{"compound": "Fr₂LiGaF₆", "space_group": "No. 164", "method": "r2SCAN shifted to the HSE06 gap + spin-orbit coupling", "n(0)": 1.52, "high-frequency dielectric constant": 2.31, "RI at 589 nm": 1.53, "birefringence Δn at long wavelengths": 0.003, "optical birefringence at 589 nm": 0.003, "Abbe no.": 85}
{"compound": "Nb₂Se₉", "space_group": "No. 15", "method": "HSE06", "theoretical band gap Eg [eV]": 1.4}
{"compound": "Cs₈O₃Cl₂", "space_group": "No. 12", "method": "r2SCAN+rVV10", "Cs 5p orbital occupancy per atom": 5.9, "barycentre of the filled part of the Cs 5p band referenced to the valence band edge Ev [eV]": -8.64, "O 2p orbital occupancy per atom": 5.4, "barycentre of the filled part of the O 2p band referenced to the valence band edge Ev [eV]": -0.28, "Cl 3p orbital occupancy per atom": 5.8, "barycentre of the filled part of the Cl 3p band referenced to the valence band edge Ev [eV]": -3.55}
{"compound": "ErAuPb", "space_group": "No. 216", "method": "r2SCAN", "Er 5d orbital occupancy per atom": 2.1, "occupied Er 5d band center relative to the Fermi level [eV]": -2.99, "Au 5d orbital occupancy per atom": 9.5, "occupied Au 5d band center relative to the Fermi level [eV]": -5.66, "Pb 6s orbital occupancy per atom": 1.6, "occupied Pb 6s band center relative to the Fermi level [eV]": -9.26}